Calculated properties

When orthorhombic HfGe (No. 63) is calculated with PET-OMat-S (machine-learned potential), the E_f is -0.49 eV atom⁻¹.

When tetragonal BaAl4 (No. 139) (pressurized to 2 GPa) is calculated with PBE+D3(BJ), the computed bandgap energy is 0.00 eV.

We ran DFT (PBE) on tetragonal Ga2AlP3 (No. 119) (pressurized to 8 GPa) and found that its static dielectric constant is 11.2.

When monoclinic IrNi3GeSi3 (No. 6) is calculated with BLYP, the E_f is -0.29 eV atom⁻¹.

When tetragonal HfGeSi2O8 (No. 119) ((110) in-plane biaxial strain of +1%) is calculated with DFT (PBEsol), the ε_zz (z normal to the (110) plane) is -1.128 %.

We ran DFT (PBE) on a 2D slab of SnZrF6 (in-plane strain: +1%, biaxial) and found that its IP is 7.01 eV.

We ran PET-OMAD-S (machine-learned potential) on trigonal Al3P2As (No. 156) and found that its K_0 is 78 GPa.

We ran revPBE+D3(BJ) on orthorhombic CsAgCl2 (No. 63) and found that its hole effective mass (harmonic mean over directions) is 1.423 m₀.

When monoclinic Cd2Ti2P3Cl3 (No. 12) (pressurized to 6 GPa) is calculated with PBE+D3(BJ), the mean atomic volume is 18.1 A^3/atom.

When monoclinic ZrPt2NiGe4 (No. 6) (-1% [010] uniaxial strain) is calculated with DFT (PBEsol), the longest Pt bond length in the first coordination shell is 3.070 angstrom and the average transverse strain is 0.373 %.

When orthorhombic HfTiSi2 (No. 25) is calculated with AM05, the electronic DOS in a window of about ±0.4 eV centered on the Fermi energy is 0.483 states/eV per atom.

We ran DFT (PBE) on hexagonal InCuGa2O4 (No. 187) (remark: without LO-TO splitting) and found that its highest optical phonon frequency at Γ is 674 cm^-1.

We ran DFT (PBEsol) on hexagonal TaN (No. 194) and found that its electronic DOS in a window of about ±0.2 eV centered on the Fermi energy is 0.233 states/eV per atom and its mean Fermi velocity ⟨v_F⟩ is 5.420 10⁵ m/s.

We ran DFT (PBEsol) on cubic CsAlO2 (No. 227) and found that its minimum optical phonon frequency ω_min at the Γ point (imaginary modes negative) is -47.28 cm^-1, its mean clamped-ion dielectric constant is 3.310, its long-wavelength index of refraction (isotropic average) is 1.819 and its refractive index difference n_e − n_o is 0.000.

We ran DFT (PBE) on AgI (Fm-3m) (remark: doubtful) and found that its hole effective mass (harmonic mean over directions) is 0.434 m₀.

We ran DFT-LDA on a sheet of Mo2SeS3 (+1.6% biaxial strain in its plane) (remark: doubtful) and found that its IP is 5.79 eV.

We ran SevenNet-l3i5 (machine-learned potential) on trigonal BaSr2O3 (No. 164) (-2% [0001] uniaxial strain) (remark: without LO-TO splitting) and found that its highest optical phonon frequency at Γ is 400 cm^-1.

We ran r2SCAN meta-GGA on Pd3Nb2Se8 (Pbam) and found that its electron band mass is 0.60 m₀.

When monoclinic Ge2STe (No. 8) ((100) in-plane biaxial strain of -3%) is calculated with MACE-MPA-0 (machine-learned potential), the strain energy is 9.044 meV atom⁻¹ and the average in-plane stress (σ_xx + σ_yy)/2 (tensile > 0) is -1.822 GPa.

When tetragonal Mg2SnSiAs4 (No. 82) (under biaxial strain of -3% in the (110) plane, other dimensions fixed) is calculated with HSE06 hybrid DFT (remark: doubtful: it includes the strain energy of another functional's geometry), the strain energy is 19.87 meV atom⁻¹.

When Li4Ag2V3F18 (C2/m) is calculated with PBE+U, the E_f is -2.85 eV atom⁻¹.

When orthorhombic MnPtTe2 (No. 44) is calculated with PET-OMat-S (machine-learned potential), the E_f is -0.17 eV atom⁻¹.

We ran rev-vdW-DF2 on hexagonal BN ((0001) in-plane biaxial strain of +3%) (remark: doubtful) and found that its hole effective mass (harmonic mean over directions) is 0.985 m₀.

When HfZrTi2O8 (P2) (+1% uniaxial strain along [010]) is calculated with r2SCAN meta-GGA, the electron band mass is 2.20 m₀.